Simulation summary

With r²SCAN-D4//ωB97X-D3(BJ), we obtain for the gas-phase ion-pair formation e⁻ + Ru(MeCp)(dmpd) → Ru(dmpd)⁺ + MeCp⁻ + e⁻ (dmpd: 2,4-dimethylpentadienyl) (remark: not checked against measurements) a thermodynamic threshold (T = 0 K) of 9.20 eV.
Calculations on the gas-phase ion-pair formation e⁻ + VI3 → VI2⁺ + I⁻ + e⁻ with CCSD(T)//ωB97X-D3(BJ) (remark: not checked against measurements; some of this molecule's thresholds have a large triples correction; spin-contaminated) yield a thermodynamic threshold (T = 0 K) of 7.68 eV.